{"formula": "IrPd3As8", "sg": "R-3", "case": "Sb substituting for As (next to 1 As and 3 Pd), 1 in 16", "xc": "r²SCAN", "DOS near E_F (about ±0.4 eV) [states/eV per atom]": 0.310}
{"formula": "Sb₂SSe₂", "sg": "R3m", "case": "free-standing 2D crystal, 1 layer thick", "xc": "PET-OMat-S+D3(BJ) (machine-learned potential)", "formation energy per atom [eV per atom]": -0.2}
{"formula": "Zr2Sn", "sg": "P4/nmm", "case": "(100) surface, 6.1 Å film", "xc": "HSE06", "calculated band-gap energy [eV]": 0.0}
{"formula": "scandium nickel silicide (ScNiSi₃)", "sg": "Cmmm", "case": "(100) surface plane, slab thickness = 7.6 Å", "xc": "GGA-PBEsol", "work function [eV]": 4.7}
{"formula": "Si₂GeSn", "sg": "Fmm2", "xc": "HSE06", "calculated direct gap E_g,dir [eV]": 0.746}
{"formula": "AlB₄P₃As₂", "sg": "R3m", "case": "Sb_As center (4-fold site), on 1 of 14 sublattice sites", "xc": "HISS", "calculated largest spacing between adjacent energy levels near the Fermi level [eV]": 1.224, "calculated energy gap between occupied and unoccupied states [eV]": 1.224}
{"formula": "HgTeCl", "sg": "P1̄", "xc": "evGW0@r²SCAN", "calculated direct gap E_g,dir [eV]": 1.863}
{"formula": "GaAlBi2", "sg": "R3m", "case": "neutral H interstitial, 28-atom cell, from the pure elements", "xc": "HSE06", "remark": "doubtful: it includes the strain energy of another functional's geometry", "E_form [eV]": 1.3}
{"formula": "scandium indium aluminum nitride (Sc₃In₂AlN₆)", "sg": "P2/m", "xc": "r²SCAN", "calculated largest spacing between adjacent energy levels near the Fermi level [eV]": 1.387, "calculated energy gap between occupied and unoccupied states [eV]": 1.387}
{"formula": "V₂Ga₃ intermetallic", "sg": "P1̄", "xc": "LDA", "DOS near E_F (about ±0.4 eV) [states/eV per atom]": 0.541}
{"formula": "scandium silver vanadium oxide (ScAgV₂O₇)", "sg": "C2", "case": "Mo_V center, on 1 of 6 sublattice sites", "xc": "GGA-PBEsol", "substitution energy [eV]": 2.3}
{"formula": "Sc₃Se₂S", "sg": "Immm", "case": "(100) surface plane, slab thickness = 5.6 Å", "xc": "GGA-PBEsol", "E_surf [J m-2]": 1.0}
{"formula": "CoAu2CuSn4", "sg": "P3m1", "case": "(11-20) surface, 6.2 Å film", "xc": "r²SCAN+rVV10", "work function [eV]": 4.5}
{"formula": "CaAg₂TeSe₄", "sg": "Imma", "case": "neutral V_Ag center (site 1 of 2), 32-atom simulation cell, with respect to the elemental phases", "xc": "BEEF-vdW", "remark": "doubtful: it includes the strain energy of another functional's geometry", "E_form [eV]": 0.5}
{"formula": "Ba₂SnBi₂ intermetallic", "sg": "P4/mbm", "xc": "HSE06", "remark": "doubtful: it includes the strain energy of another functional's geometry", "formation energy per atom [eV per atom]": -0.8}
{"formula": "magnesium mercury telluride (MgHgTe₂)", "sg": "P3m1", "xc": "PET-MAD-S 1.6 (machine-learned potential)", "remark": "without LO-TO splitting", "highest Γ-point phonon frequency [cm^-1]": 248}
{"formula": "hafnium tantalum selenide (HfTaSe)", "sg": "P4/nmm", "xc": "r²SCAN+D3(BJ)", "cell length a [Å]": 3.479, "c-axis lattice parameter [Å]": 9.780, "crystallographic density D_x [g/cm3]": 12.30, "mean nearest-neighbour (NN) spacing [Å]": 2.739, "average layer-to-layer distance [Å]": 9.780}
{"formula": "scandium ruthenium silicide (Sc₄Ru₃Si)", "sg": "P4/mmm", "xc": "r²SCAN+SOC", "remark": "doubtful: it includes the strain energy of another functional's geometry", "formation energy per atom [eV per atom]": -0.7}
{"formula": "Zr₄Te₃Se", "sg": "Pm", "xc": "HSE06", "incompressibility [GPa]": 99}
{"formula": "pyrochlore lutetium titanate", "case": "W_Ti center, on 1 of 8 sublattice sites", "xc": "HSE06", "calculated largest spacing between adjacent energy levels near the Fermi level [eV]": 2.465, "calculated energy gap between occupied and unoccupied states [eV]": 1.185, "cell spin magnetic moment [μ_B]": 2}
{"formula": "barium tungsten oxide (BaW₄O₁₂)", "sg": "Im3̄m", "case": "P_O center, on 1 of 24 sublattice sites", "xc": "HSE03", "DOS near E_F (about ±0.4 eV) [states/eV per atom]": 0.154}
{"formula": "Nb4W3Mo4", "sg": "C2/m", "case": "(110) surface, 13.3 Å film", "xc": "HISS", "remark": "doubtful: it includes the strain energy of another functional's geometry", "E_surf [J m-2]": 3.5}
{"formula": "LaIrIn₄ intermetallic", "sg": "Pmma", "case": "(001) surface plane, slab thickness = 22.3 Å", "xc": "r²SCAN", "mean nearest-neighbour (NN) spacing [Å]": 2.834, "film thickness (nucleus to nucleus) [Å]": 20.47, "shortest nearest-neighbor distance [Å]": 2.601}
{"formula": "USbSe", "sg": "P4/nmm", "case": "(100) surface plane, slab thickness = 4.1 Å", "xc": "PBEsol+SOC", "DOS near E_F (about ±0.2 eV) [states/eV per atom]": 1.701, "largest local spin magnetic moment μ_spin [μ_B]": 2.215, "largest magnitude of the atomic orbital moment μ_L [μ_B]": 2.913}
{"formula": "K4AuCuAsP", "sg": "Cm", "xc": "GGA-PBEsol", "incompressibility [GPa]": 25}
{"formula": "A15 V₃Ge", "sg": "Pm3̄n", "case": "Nb_Ge center, on 1 of 8 sublattice sites", "xc": "r²SCAN+SOC", "DOS near E_F (about ±0.4 eV) [states/eV per atom]": 1.061}
{"formula": "Ti₂NbPt₃ intermetallic", "sg": "Imma", "case": "(001) surface plane, slab thickness = 11.8 Å", "xc": "GGA-PBEsol", "work function [eV]": 4.4}
{"formula": "barium silver gold arsenide (Ba₂AgAuAs₂)", "sg": "P6̄m2", "xc": "PET-OMat-S (machine-learned potential)", "elastic stiffness constant C44 [GPa]": 23.59, "ν_VRH": 0.257, "polycrystalline P-wave velocity [km s⁻¹]": 3.485, "transverse sound velocity v_t of the polycrystalline aggregate [km s⁻¹]": 1.992, "Debye characteristic temperature from elastic data [K]": 215.9}
{"formula": "Mg₆Pd₈SbAs", "sg": "P2/m", "xc": "r²SCAN", "crystallographic density D_x [g/cm3]": 7.753, "mean nearest-neighbour (NN) spacing [Å]": 2.712, "cell length a [Å]": 7.768, "b lattice parameter [Å]": 4.489, "c-axis lattice parameter [Å]": 7.787, "∠(a, c) of the conventional cell [°]": 109.7}
{"formula": "niobium vanadium oxide (NbV₃O₈)", "sg": "C2/m", "xc": "SevenNet-0 (machine-learned potential)", "highest zone-center phonon frequency of the computed cell [cm^-1]": 803.3}
{"formula": "CoC₄N₂H₄Cl₂", "sg": "Cmmm", "xc": "r²SCAN+rVV10", "remark": "doubtful: the run may have ended in a false, metastable or unconverged electronic or spin state", "calculated band-gap energy [eV]": 0.8}
{"formula": "zirconium titanium tungsten silicide (Zr₃TiWSi₃)", "sg": "P6̄c2", "case": "neutral Siᵢ center, periodic cell with 32 atoms", "xc": "LDA", "DOS near E_F (about ±0.4 eV) [states/eV per atom]": 0.536}